the gas-phase dissociative electron attachment e⁻ + La(iPr-fmd)3 → La(iPr-fmd)2 + iPr-fmd⁻ (iPr-fmd: N,N'-diisopropylformamidinato) was studied in B2GP-PLYP-D3(BJ)//ωB97X-D3(BJ) (remark: not checked against measurements), where its thermochemical onset at 0 K equals 3.19 eV.